DFT results

* CoSi2(111) (bare, Si-Co-Si termination), O atom (bonded to C, and to Si of the surface; accepting an H bond from O) of intact adsorbed hexafluoroacetylacetone (enol), areal coverage of 0.91 per square nanometer: PBEsol ΔSCF on r2SCAN+rVV10 geometries (remark: not checked against measurements) core-level O 1s binding-energy shift (relative to O bonded to C in gaseous Hhfac, after adding the adsorbate-free surface's work function) -2.16 eV
* pair of neutral Mg and Pb atoms in vacuum, lowest-energy state found, with respect to the isolated atoms: scalar-relativistic PBE0 (remark: not checked against measurements) interaction energy at a separation of 0.25 Å 9305.0 eV, interaction energy at a separation of 0.3 Å 5985.2 eV, interaction energy at a separation of 0.35 Å 4045.0 eV, interaction energy at a separation of 0.4 Å 2833.7 eV, interaction energy at a separation of 0.45 Å 2029.4 eV, interaction energy at a separation of 0.5 Å 1478.4 eV
* CH3 adsorbed on silicon (100)-(2×1) with one OH and one H on every dimer, the OH groups lined up on the same side of the row, 0.85 intact molecules per nm²: r2SCAN+rVV10 (remark: not checked against measurements; a self-trapped state could be lower; the gap nearly closes, so it's sensitive to the cell and method; at best metastable, as a reacted form is lower in r2SCAN+rVV10; a bond of the surface opens) adsorption energy (negative if bound) -1.10 eV
* the gas-phase dissociative electron attachment e⁻ + GeClI3 → GeClI2 + I⁻: B2GP-PLYP-D3(BJ)//ωB97X-D3(BJ) (remark: not checked against measurements) thermodynamic threshold (T = 0 K) -0.52 eV
* gaseous Ru(CO), name: carbonylruthenium: ωB97X-D3(BJ) zero-point vibrational energy (ZPVE) 0.207 eV
* reaction CH3C(O)OOH + SiH2(OH)(SbH2) → CH3COOH + SiH2(OH)(OSbH2) in aqueous solution, pure water as a continuum only, non-dissociated solutes at 1 mol/L: PBE0-D3(BJ)/SMD//B3LYP-D4 (remark: checked against only a few measurements) reaction free energy at 25 °C -402.0 kJ mol⁻¹
* first transition state in the aqueous cleavage of the Ga-O bond of [Ga(OH)3-OSi(OH)3]⁻ (a cluster model of a silicate of Ga) by HF2⁻, 3 further explicit waters, etchant at 1 mol/L, a path on which the metal first binds the new group; at this point: Ga-F forms and H transfer: B3LYP-D4/C-PCM (remark: continuum solvation is poor at so high a charge) Ga–O distance to the leaving group 1.846 Å, magnitude of the imaginary wavenumber 63 cm^-1, bond-forming Ga–F distance 2.907 Å, ∠(forming bond, bond to LG) 83 deg
* gaseous Sn(CH2SiMe3)Cl3: PBE0-D3(BJ) electric dipole moment 4.22 D, energy of the highest-lying occupied molecular orbital -8.52 eV, calculated E_gap (HOMO-LUMO) 6.58 eV, zero point energy 371.8 kJ mol⁻¹, S°(298 K) 536 J/(mol K), harmonic wavenumber of the strongest infrared band 859 cm^-1
* the gas-phase reaction GeH3(tBu) → GeH4 + Me2C=CH2: CCSD(T)//PBE0-D3(BJ) (remark: not checked against measurements) reaction enthalpy at 298 K 91.1 kJ mol⁻¹
* amorphous SiO2 with 4.1 OH per 100 Å² of surface, reaction O-H* + InCp → O-In* + CpH (InCp = (cyclopentadienyl)indium), supercell area of 1.45 nm²: ωB97M-V//r2SCAN+rVV10 (remark: r2SCAN+rVV10 missed its lab check on barriers; one patch of a glass that a learned potential made; the adsorbed and transition states count from slightly different forms of the surface; the slab has a lower form) activation energy from the adsorbed state 1.04 eV
* the gas-phase reaction [Sn(OMe)2]2 → 2 Sn(OMe)2: ωB97M(2)//PBE0-D3(BJ) (remark: not checked against measurements) 298 K dissociation enthalpy 167.8 kJ mol⁻¹
* amorphous Ga-Zn oxide (Ga:Zn = 5:1), O atom (bonded to 2 Ga and 1 Zn; 3.56 Å from the defect) at an O vacancy holding one H (charge -1; as H on metal; the missing O was bonded to 3 Ga; nearest metals Ga at 1.3 Å, Ga at 2.0 Å, Ga at 2.4 Å, Ga at 3.0 Å and Ga at 3.5 Å): HSE06 on r2SCAN geometries (remark: such values missed their lab check; a learned potential made the glass; metals trap two of the electrons, and in HSE06 such forms are almost never as stable as charge +1) ¹⁷O quadrupolar coupling constant C_Q 3.75 MHz
* InGaZnO4 (amorphous, low density, 4.75 g/cm³), In atom (bonded to 5 O; to 6 O without the defect; 2.62 Å from the defect) at an O vacancy holding one H (charge -1; as H on metal; the missing O was bonded to 2 In, 1 Ga and 1 Zn; nearest metals Ga at 1.7 Å, Zn at 2.6 Å, In at 2.6 Å, In at 3.0 Å and Zn at 3.4 Å): r2SCAN (remark: such values missed their lab check, which had only other elements; a learned potential made the glass; it may ionize in a larger cell; metals trap two of the electrons, and in HSE06 such forms are almost never as stable as charge +1; includes a lasting rearrangement of the glass) C_Q (e²qQ/h) of ¹¹⁵In 252 MHz, quadrupole asymmetry parameter η 0.04
* clean C54-TiSi2(001) surface, HfCl4 adsorbed on a full inhibitor layer of butanethiol (bound by BuSH → C4H9S* + H*; 5.1 per nm²), supercell area of 1.57 nm²: transition-state theory on optB88-vdW//r2SCAN+rVV10 (remark: not checked against measurements; the slab has a lower form; with estimated vibrations) base-10 logarithm of the rate constant for desorption of the intact molecule in s⁻¹ at 150 °C 11.2, base-10 logarithm of the rate constant for desorption of the intact molecule in s⁻¹ at 250 °C 12.2, base-10 logarithm of the rate constant for desorption of the intact molecule in s⁻¹ at 350 °C 12.9
* fcc Ir Σ9 (221)[1-10] symmetrical tilt grain boundary with O impurity, area per solute atom of 0.89 nm²: RPBE (remark: the same calculation in r2SCAN missed its lab check) solute segregation energy to the lowest-energy site from a substitutional site in bulk Ir (negative if bound) -0.86 eV
* AlN (aluminum nitride), interstitial potassium atom, most stable configuration on the diffusion path: HSE06 (remark: depends on the cell's size; a rival form or path lies close; not checked against measurements) V_rel (q = +1, EF = VBM) 19.1 Å³, relaxation volume of the defect with charge +1, electron chemical potential at the CBM 26.1 Å³